Calculated properties

Q: What does RPBE on rescaled PBEsol geometries give for cleavage fracture on a (110) plane decorated with Cu_Fe substitutional defects in Fe (Im-3m, no. 229) (4.55 Cu per nm² or 1 per 4 primitive cells of the plane, neutral cell, cut between atomic planes 1.97 Å apart) (remark: not checked against measurements)?
A: The Griffith work of fracture after relaxation (both fracture surfaces together) is 3.96 J m⁻².

Q: What does rev-vdW-DF2 give for CCHCO* dissociation into CHC* and CO* on Co(0001)?
A: The dTS(C–C) of the breaking bond is 1.73 Å, the TS imaginary mode frequency with a frozen slab (absolute value) is 291 1/cm, the net QTAIM charge on the adsorbate in the transition state is -1.14 e and the zero-point energy correction to the forward activation energy is -0.08 eV.

Q: What does r²SCAN+rVV10 give for In replacing one Ge atom in isolated 1L puckered GeS (remark: such values missed their lab check)?
A: The (0/+) charge transition level above the VBM is 0.28 eV, the (0/+) charge transition level below the CBM is 1.70 eV, the ε(+1/0) vs. vacuum is -5.06 eV, the (-/0) charge transition level above the VBM is 0.96 eV, the (-/0) charge transition level below the CBM is 1.02 eV and the ε(0/-1) vs. vacuum is -4.38 eV.

Q: What does HSE06-D3(BJ)//r²SCAN+rVV10 give for the reaction Hf(TMEDA)* + 4 Cl* → Hf vacancy + HfCl4(TMEDA)(g) (TMEDA = tetramethylethylenediamine) at a top Hf atom (originally bonded to 4 O and 3 Cl) on chlorinated (-111) facet of m-HfO2 carrying 9.2 Cl per square nanometre (1.31 nm² cell) (remark: not checked against measurements; includes the strain of a crowded layer; may include a rearrangement of the surface)?
A: The energy required for desorption of the etch product is 1.79 eV.

Task: estimate the r²SCAN+rVV10 result for GaMe3 adsorbed on Si(111), with one H on each top Si atom (coverage 0.87 per nm², intact) (remark: not checked against measurements).
Answer: binding energy to the surface (negative if bound) -0.37 eV

Task: estimate the detailed balance with unit sticking on r²SCAN+rVV10//rev-vdW-DF2 result for adsorbed CH3CH2OH on Ir(111) (remark: the same calculation in rev-vdW-DF2 missed its lab check on binding energies).
Answer: log10 of the desorption rate constant in s⁻¹ at 200 °C 6.6, log10 of the desorption rate constant in s⁻¹ at 300 °C 8.2 and log10 of the desorption rate constant in s⁻¹ at 400 °C 9.4

Q: What does r²SCAN on r²SCAN+rVV10 geometries give for one Ne atom in a-Si:H supercell of composition H12Si108 (hydrogen atomic fraction 10%) (at one cell's lowest site, centred 2.6 Å from the nearest atom of the undisturbed glass, closest contact Ne to H 2.62 Å) (remark: not checked against measurements; a learned potential made the glass)?
A: The binding energy of the dissolved species in the host (free gas as zero, negative if bound) is -0.05 eV.

Q: What does harmonic transition-state theory on rev-vdW-DF2 give for the dissociation of MoO2* into MoO* and O* on the Si-terminated (112) surface of tetragonal MoSi2 precovered with 12.1 O atoms/nm² (1.24 nm² cell) (remark: this method missed its lab check on clean surfaces' barriers; the surface itself rearranges; the layer rearranges into a higher form than its reference, and a lower one may exist; the layer has a lower arrangement that the search missed; may include a further rebuilding of the surface)?
A: The log10 kf(200 °C) in s⁻¹ is 0.7, the log10 kf(300 °C) in s⁻¹ is 2.8 and the log10 kf(400 °C) in s⁻¹ is 4.3.

Q: What does RPBE give for the impurity-diffusion jump of one hafnium atom into a neighboring ruthenium vacancy in Ru (P6_3/mmc, no. 194) (2.7 Å jump with fractional vector 1, 1, 0) (remark: not checked against measurements)?
A: The energy barrier Eb is 0.98 eV.

Task: estimate the ωB97X-D3(BJ) result for an intermediate of the gas-phase ligand exchange ScCp3 + AlH3 → ScHCp2 + AlH2Cp (singlet, with both the old and the new bonds).
Answer: length of the Sc–C bond that is cleaved in the reaction 2.56 Å, MBO of the Sc–C bond that breaks in the reaction 0.51, length of the Al–H bond that is cleaved in the reaction 1.65 Å, MBO of the Al–H bond that breaks in the reaction 0.52, r_Sc–H (bond formed during the reaction) 1.94 Å and bond order (Mayer) of the Sc–H bond formed on going from reactants to products 0.45

Q: What does ωB97M-V//ωB97X-D3(BJ) give for the dissociation of gaseous InH(OH) into InH and OH (remark: not checked against measurements)?
A: The bond cleavage energy at 0 K is 2.41 eV.

Task: estimate the ωB97M-V/SMD//B3LYP-D4 result for hydrolytic B-O cleavage of B(OH)2-OSi(OH)3 (a cluster representing borosilicate glass) by liquid water (3 further explicit waters, in pure water, associative path) (remark: this method missed its lab check).
Answer: Gibbs free energy of activation ΔG‡ at 25 °C for the greatest climb from the reactants or any previously reached minimum 55.4 kJ/mol and log10 of the reaction rate per bond in 1/s from the Eyring equation for pure water at 25 °C 3.1